| Formula | Symmetry | Case | Method | Result | measured |
|---|---|---|---|---|---|
| B4CrMg | Pbam, #55 | NM calculation | r2SCAN | ρ 3.81 g/cm^3; cohesive energy Ec 5.22 eV atom⁻¹; N(EF) 0.282 per eV per atom | - |
| LaGaTeO6 | P-31c | - | r2SCAN | ρ 5.96 g/cm^3; decomposition energy ΔEd (compound minus competing phases) -32 meV per atom; cohesive energy Ec 5.14 eV atom⁻¹ | - |
| cubic SnTe | - | - | r²SCAN+rVV10 | ρ 6.41 g/cm^3; decomposition energy ΔEd (compound minus competing phases) -42 meV per atom; cohesive energy Ec 3.24 eV atom⁻¹ | density 6.43 g/cm³ (NaCl type), cohesive energy 568 kJ/mol (heats of formation) |
| O6Os2Rb | Fd-3m, #227 | - | r2SCAN | ρ 7.22 g/cm^3; decomposition energy ΔEd (compound minus competing phases) -27 meV per atom; cohesive energy Ec 5.12 eV atom⁻¹; N(EF) 0.25 per eV per atom | - |
| O15Sr3Ta5 | P4/mbm, #127 | - | r2SCAN | ρ 7.63 g/cm^3; decomposition energy ΔEd (compound minus competing phases) 32 meV per atom; cohesive energy Ec 7.06 eV atom⁻¹; N(EF) 0.11 per eV per atom | - |
| Au3Si | I4/mmm, #139 | - | r2SCAN | ρ 15.11 g/cm^3; decomposition energy ΔEd (compound minus competing phases) 239 meV per atom; cohesive energy Ec 3.49 eV atom⁻¹; N(EF) 0.22 per eV per atom | - |
| MgCdBr4 | R-3m | - | r²SCAN+rVV10 | ρ 4.56 g/cm^3; decomposition energy ΔEd (compound minus competing phases) 5 meV per atom; cohesive energy Ec 2.89 eV atom⁻¹ | - |
| OsSbSe | P2_1/c, #14 | - | r2SCAN | ρ 10.74 g/cm^3; decomposition energy ΔEd (compound minus competing phases) -71 meV per atom; cohesive energy Ec 4.64 eV atom⁻¹ | density 10.89 g/cm³ (arsenopyrite type, 298 K, X-ray density) |
| BiRbTe2 | R-3m, #166 | - | r²SCAN+rVV10 | ρ 5.97 g/cm^3; decomposition energy ΔEd (compound minus competing phases) -38 meV per atom; cohesive energy Ec 2.82 eV atom⁻¹ | - |
| BeP2 | I4_1/amd, #141 | - | r²SCAN+rVV10 | ρ 2.52 g/cm^3; decomposition energy ΔEd (compound minus competing phases) 61 meV per atom; cohesive energy Ec 4.00 eV atom⁻¹ | BeP2 (phase not stated): density 2.49 g/cm³ |
| Ta2Co6B | Fm-3m | - | r2SCAN | ρ 12.06 g/cm^3; decomposition energy ΔEd (compound minus competing phases) 92 meV per atom; cohesive energy Ec 5.73 eV atom⁻¹; N(EF) 0.46 per eV per atom | - |
| Ba11C2N10 | Pnn2, #34 | - | r2SCAN | ρ 5.12 g/cm^3; decomposition energy ΔEd (compound minus competing phases) 29 meV per atom; cohesive energy Ec 4.43 eV atom⁻¹ | - |
| Cu2Sn7Sr3 | Cmmm, #65 | - | r2SCAN | ρ 6.36 g/cm^3; decomposition energy ΔEd (compound minus competing phases) 46 meV per atom; cohesive energy Ec 3.42 eV atom⁻¹; N(EF) 0.36 per eV per atom | - |
| MgMo2O4 | Fd-3m, #227 | - | r2SCAN | ρ 5.73 g/cm^3; decomposition energy ΔEd (compound minus competing phases) 185 meV per atom; cohesive energy Ec 5.55 eV atom⁻¹ | - |
| K3AuSn4 | Pmmn | - | r²SCAN+rVV10 | ρ 4.66 g/cm^3; decomposition energy ΔEd (compound minus competing phases) -21 meV per atom; cohesive energy Ec 2.90 eV atom⁻¹ | - |
| SbZr | Cmcm, #63 | - | vdW-DF3-opt2 | ρ 7.57 g/cm^3; decomposition energy ΔEd (compound minus competing phases) 10 meV per atom; N(EF) 0.71 per eV per atom | - |
| BIr6Mg2 | Fm-3m, #225 | - | PBEsol | ρ 16.19 g/cm^3; decomposition energy ΔEd (compound minus competing phases) 59 meV per atom; N(EF) 0.77 per eV per atom | - |
| MoSc2 | P2_1/m, #11 | NM calculation | r2SCAN | ρ 4.98 g/cm^3; cohesive energy Ec 4.37 eV atom⁻¹; N(EF) 1.142 per eV per atom | - |
| FePd6Ti | P4/mmm, #123 | - | r²SCAN+rVV10 | ρ 10.67 g/cm^3; decomposition energy ΔEd (compound minus competing phases) 2 meV per atom; cohesive energy Ec 4.97 eV atom⁻¹; N(EF) 0.37 per eV per atom | - |
| Sr3Ga3Al | C2/m | - | r²SCAN+rVV10 | ρ 4.30 g/cm^3; decomposition energy ΔEd (compound minus competing phases) 27 meV per atom; cohesive energy Ec 3.13 eV atom⁻¹; N(EF) 0.49 per eV per atom | - |
| Ag8Se | I4/mmm | - | r²SCAN+rVV10 | ρ 9.94 g/cm^3; decomposition energy ΔEd (compound minus competing phases) 37 meV per atom; cohesive energy Ec 3.11 eV atom⁻¹; N(EF) 0.22 per eV per atom | - |
| FeNbTe3 | P2_1/m, #11 | - | r2SCAN | ρ 6.23 g/cm^3; decomposition energy ΔEd (compound minus competing phases) 4 meV per atom; cohesive energy Ec 3.96 eV atom⁻¹ | - |
| BiO2 | C2/c, #15 | - | r2SCAN | ρ 9.34 g/cm^3; decomposition energy ΔEd (compound minus competing phases) -1 meV per atom; cohesive energy Ec 3.75 eV atom⁻¹ | - |
| O3Sn2 | R-3, #148 | - | r2SCAN | ρ 5.34 g/cm^3; decomposition energy ΔEd (compound minus competing phases) 62 meV per atom; cohesive energy Ec 4.63 eV atom⁻¹ | - |